Computed values

Sr-Ni-Cu compound SrNi4Cu8 (I4/mmm)
functional: PET-OMat-S (machine-learned potential)
bulk modulus: 116 GPa

Mg-Hf-Ni-Cu compound MgHfNiCu (F-43m)
functional: DFT-LDA
remark: doubtful: it includes the strain energy of another functional's geometry
formation energy: -0.23 eV per atom

CdS3TeZn3 (Cm)
functional: BEEF-vdW
remark: doubtful: it includes the strain energy of another functional's geometry
formation energy: -0.64 eV per atom

niobium vanadium oxide NbVO5 (Pmn21)
functional: HSE06 hybrid DFT
lattice constant a: 3.693 Å
lattice constant b: 4.071 Å
lattice constant c: 12.21 Å

Ta-W-Mo compound TaW2Mo (F-43m)
functional: HSE06 hybrid DFT
remark: doubtful: it includes the strain energy of another functional's geometry
formation energy: -0.12 eV per atom

Hf-W-Al compound Hf2WAl3 (R-3m)
functional: r2SCAN meta-GGA
formation energy: -0.40 eV per atom

Rh-In-Al compound Rh5InAl4 (P4/mmm)
functional: rev-vdW-DF2
density of states within about 0.4 eV of the Fermi level: 0.263 states/eV per atom

Fe-Ni compound Fe2Ni7 (P-31m), (0001) facet, 12.0 Å slab
functional: r2SCAN meta-GGA
magnetic moment: 1.24 μB per atom

CdI2-type zirconium ditelluride, point defect Lu_Zr, 1/9 substitution
functional: optB88-vdW
density of states within about 0.4 eV of the Fermi level: 0.265 states/eV per atom

La-Zn-Al compound LaZn3Al (I4mm)
functional: SevenNet-l3i5 (machine-learned potential)
volume: 20.2 Å³ per atom

Ag-Cu compound Ag5Cu2 (I4/mmm), point defect Ag_i×, supercell of 35 atoms
functional: r2SCAN meta-GGA
largest shift of a host atom: 2.307 Å

Ni2Cu7 (P-31m), (10-10) surface, 11.2 Å film
functional: DFT-LDA
theoretical band gap: 0.00 eV

fluorite-type magnesium fluoride (Fm-3m)
functional: HLE16
hole mass (harmonic mean over directions): 2.392 m_e

Pt12GaSn3 (P4/mmm), neutral Sn-on-Pt antisite (site 2 of 5), 32-atom cell
functional: r2SCAN meta-GGA
mean outward shift of the defect site's first shell of neighbours: -0.012 Å
largest shift of a host atom: 0.039 Å

Ga2Na2SSe3 (C2), point defect V_Na×, 48-site supercell, all Δμ = 0 relative to the elemental phases
functional: HSE06 hybrid DFT
remark: doubtful: it includes the strain energy of another functional's geometry
formation energy: 3.60 eV

zirconium palladium arsenide ZrPdAs (P31m), point defect Hf_Zr, 1/9 substitution
functional: r2SCAN meta-GGA
substitution energy: 0.44 eV

Na3Sr3Sb2Bi, (10-10) film, about 14 Å thick (on the ordered crystal's own axes), with Ca for the outermost Sr
functional: DFT (PBEsol)
theoretical smallest direct gap: 0.543 eV

Co-Pt compound CoPt (P-3m1), (10-10) facet, 4.6 Å slab
functional: DFT (PBEsol)
remark: doubtful: the cells may differ in a second way, such as a distortion that only some of them made, so their differences needn't come from the stated change
density of states within about 0.2 eV of the Fermi level: 1.177 states/eV per atom
spin polarisation near the Fermi level: -40.79 %
largest spin moment on one atom: 1.888 μB

Cr-Rh-Sn compound CrRh2Sn (P4/mmm)
functional: N12
density of states within about 0.4 eV of the Fermi level: 0.781 states/eV per atom
spin polarisation near the Fermi level: 52.64 %
largest spin moment on one atom: 3.003 μB

Cd5S7SeZn3 (P3m1)
functional: r2SCAN+D4
theoretical widest gap near the Fermi level: 1.198 eV
theoretical gap between filled and empty levels: 1.198 eV

W-Ir-Rh compound WIrRh (P21/m), (010) facet, 6.5 Å slab
functional: r2SCAN meta-GGA
surface energy: 2.79 J/m²

cassiterite (tin dioxide), point defect Zn_Sn, 1/8 substitution
functional: MVS
net spin moment of the cell: 1.942 μB
largest spin moment on one atom: 0.242 μB

hafnium zirconium tin sulfide Hf2ZrSn2S10 (Cm), sheet, number of layers: 1
functional: r2SCAN+rVV10
electron affinity: 5.74 eV

magnesium tin antimonide Mg4SnSb (P4/mmm), (101) facet, 15.7 Å slab
functional: DFT (PBEsol)
surface energy: 0.50 J/m²

Hg4STe6Zn3 (Cm)
functional: HSE06 hybrid DFT
formation energy: -0.41 eV per atom

BaVF6 (R-3m)
functional: HISS
largest spin moment on one atom: 0.839 μB

AsO3Sb (P21/c), sheet, 2 layers thick
functional: MACE-MPA-0+D3(BJ) (machine-learned potential)
cleavage energy: 0.53 J/m²

nickel zinc arsenide NiZnAs (F-43m), point defect Ni_As×, 24-site supercell, all Δμ = 0 relative to the elemental phases
functional: DFT (PBEsol)
formation energy: 1.66 eV

gold indium bismuth antimonide Au3InBiSb (Amm2)
functional: PET-OMat-S (machine-learned potential)
shear modulus (Hill average): 10.29 GPa
Young's modulus (Hill average): 29.40 GPa
highest zone-centre vibration of the computed cell: 156.6 cm⁻¹
energy of mixing from Au3InBi2 and Au3InSb2 in the Cmcm structure: 2.352 meV/atom
Poisson's ratio (Hill average): 0.429
longitudinal speed of sound in a polycrystal: 2.669 km/s

zinc chromium aluminum sulfide ZnCrAlS4 (Imma), point defect V_S× (next to 1 Al, 2 Cr and 1 Zn), 28-site supercell, all Δμ = 0 relative to the elemental phases
functional: DFT (PBEsol)
formation energy: 3.55 eV

rhodium germanide Rh3Ge2 (P-3m1)
functional: N12
remark: doubtful
density of states within about 0.4 eV of the Fermi level: 0.327 states/eV per atom

Al4TeS5 (Imm2)
functional: PET-OMat-S (machine-learned potential)
transverse speed of sound in a polycrystal: 2.778 km/s
elastic Debye temperature: 311.3 K